{"compound": "largely disordered Ca on amorphous HfO2 with 4.5 O/nm² between them", "method": "r²SCAN with HSE06 band edges", "remark": "a learned potential made the glass; doubtful", "φBp [eV]": 4.649}